We ran r2SCAN on (SiO2)0.625(Al2O3)0.25(GeO2)0.125 glass (remark: a learned potential made the glass) and found that its total dielectric constant (electronic + ionic) is 5.30.

When amorphous Si90Zr10 oxynitride with 42% N is calculated with r2SCAN (remark: a learned potential made the glass), the total dielectric constant (electronic + ionic) is 6.94.